Simulation summary

SnPbGe2 (Pmm2) by PBE → E_form 0.17 eV/atom
trippkeite (copper(II) metaarsenite) by LDA (remark: doubtful: it includes the strain energy of another functional's geometry) → E_form -1.04 eV/atom
wurtzite magnesium sulfide (P6_3mc, #186) by PET-OMat-S (machine-learned potential) → E_form -1.43 eV/atom [experiment: MgS (Fm-3m): formation enthalpy = -346 kJ/mol (298.15 K)]
AlBSb2 (Amm2, #38) by PBE+D3(BJ) → E_form 0.67 eV/atom
P2Te3 (P2_1/c, #14) by PET-OMAD-S (machine-learned potential) (remark: doubtful: it includes the strain energy of another functional's geometry) → E_form 0.16 eV/atom
CuNi (P-6m2, #187) by MACE-MPA-0 (machine-learned potential) → E_form 0.03 eV/atom
ZrNbSe2Te2 (P2/m) by PBE (remark: doubtful: it includes the strain energy of another functional's geometry) → E_form -0.81 eV/atom
MgMnSe2 (P-4m2) by SevenNet-0+D3(BJ) (machine-learned potential) → E_form -0.81 eV/atom
SnTe2Zn (R-3m, #166) by PBEsol → E_form -0.21 eV/atom
MoNbO4 (C2/m, #12) by LDA (remark: doubtful: it includes the strain energy of another functional's geometry) → E_form -2.68 eV/atom
Au2B2Ni2Rh (Pbam, #55) by PBE → E_form 0.06 eV/atom
CHfN2Ti2 (P3m1, #156) by SevenNet-l3i5 (machine-learned potential) → E_form -1.49 eV/atom
AlAs3Ga2 (Cm, #8), Cm-type order, 44% pairs of dissimilar atoms by PW91 (remark: doubtful: it includes the strain energy of another functional's geometry) → E_form -0.41 eV/atom
Sr2Pd2In (C2/c) by r2SCAN → E_form -0.72 eV/atom
wurtzite lithium chloride by PBE → E_form -1.89 eV/atom [experiment: LiCl (cubic, Fm-3m): formation enthalpy = -408.4 kJ/mol (298 K)]
BiNbO6Pb2 (Pmm2, #25) by r2SCAN → E_form -1.82 eV/atom
Ge4NiRu (R-3m, #166) by SCAN (remark: doubtful: it includes the strain energy of another functional's geometry) → E_form -0.18 eV/atom
Ga2SeTe (R3m, #160) by PET-OMat-S+D3(BJ) (machine-learned potential) → E_form -0.41 eV/atom
As2In7P5 (Imm2, #44), Imm2-type order, 29% pairs of dissimilar atoms by SCAN (remark: doubtful: it includes the strain energy of another functional's geometry) → E_form -0.33 eV/atom
Ni2O5P (I4_1/amd, #141) by PBE+U → E_form -1.86 eV/atom
Sr3Ti2ZrO9 (P4/mmm) by MACE-MPA-0 (machine-learned potential) → E_form -3.29 eV/atom
CoFeSeTe, 2D form by LDA (remark: doubtful) → E_form -0.01 eV/atom
Nb2O5 (P2/m) by r2SCAN+rVV10 → E_form -2.89 eV/atom [experiment: formation enthalpy = -1902 kJ/mol, or -2.8162 eV/atom (α, 298 K)]
SrPbV2O6 (Amm2) by PBE+U → E_form -2.50 eV/atom